DFT results

DFT (PBEsol) predicts that MnLa2Ba2O6 in I4/mmm, tetragonal has a total magnetic moment per atom of 0.36 μB/atom.
DFT (PBEsol) predicts that Fe3LaO6 in P3m1, trigonal (remark: not the ground state) has a total magnetic moment per atom of 1.46 μB/atom.
r2SCAN meta-GGA gives FePS3 (iron thiophosphate) in C2/m, monoclinic ((001) biaxial strain, ε = +1.2%) (remark: not the ground state) a total magnetic moment per atom of 0.00 μB/atom.
B3LYP gives β-manganese(II) pyrovanadate ((100) biaxial strain, ε = +1%) a total magnetic moment per atom of 0.91 μB/atom.